Simulation summary

crystalline HfTaC2 deposited on HfSiO4, with 4.5 O/nm² at the interface was studied in DFT (r2SCAN) (remark: a learned potential made the glass), where its work function of the separated electrode equals 4.667 eV.
Within DFT (r2SCAN), crystalline HfN deposited on HfSiO4, with 7 O/nm² at the interface (remark: a learned potential made the glass) is found to have a work function of the separated electrode of 4.741 eV.
largely disordered Hf3Os deposited on HfO2, with 2 O/nm² at the interface was studied in DFT (r2SCAN) (remark: a learned potential made the glass), where its work function of the separated electrode equals 3.687 eV and its ideal work of separation with unrelaxed surfaces equals 3.905 J/m2.
Within DFT (r2SCAN), crystalline TaZrC2 deposited on HfO2, with 2 O/nm² at the interface (remark: a learned potential made the glass) is found to have a work function of the separated electrode of 5.316 eV and an ideal work of separation with unrelaxed surfaces of 3.125 J/m2.
Within DFT (r2SCAN), crystalline MoVC2 on amorphous HfO2 with 4.5 O/nm² between them (remark: a learned potential made the glass) is found to have a work function of the separated electrode of 5.455 eV.
Within DFT (r2SCAN), Os3Ag deposited on Al2O3 (remark: a learned potential made the glass) is found to have a work function of the separated electrode of 4.064 eV and an ideal work of separation with unrelaxed surfaces of 0.917 J/m2.
crystalline V on amorphous Al2O3 with 2 O/nm² between them was studied in DFT (r2SCAN) (remark: a learned potential made the glass), where its work function of the separated electrode equals 4.656 eV and its ideal work of separation with unrelaxed surfaces equals 3.291 J/m2.
Zr3Ti deposited on Al2O3 was studied in DFT (r2SCAN) (remark: a learned potential made the glass), where its work function of the separated electrode equals 3.413 eV and its ideal work of separation with unrelaxed surfaces equals 3.985 J/m2.
Within DFT (r2SCAN), Cr deposited on HfO2 (remark: a learned potential made the glass) is found to have a work function of the separated electrode of 4.025 eV and an ideal work of separation with unrelaxed surfaces of 3.072 J/m2.
Within DFT (r2SCAN), PdRu deposited on HfSiO4 (remark: a learned potential made the glass) is found to have a work function of the separated electrode of 4.612 eV and an ideal work of separation with unrelaxed surfaces of 0.709 J/m2.
Within DFT (r2SCAN), crystalline Ti3HfN4 on amorphous Al2O3 with 2 O/nm² between them (remark: a learned potential made the glass) is found to have a work function of the separated electrode of 4.283 eV and an ideal work of separation with unrelaxed surfaces of 2.750 J/m2.
Within DFT (r2SCAN), CuTi deposited on HfO2 (remark: a learned potential made the glass) is found to have a work function of the separated electrode of 3.559 eV and an ideal work of separation with unrelaxed surfaces of 3.405 J/m2.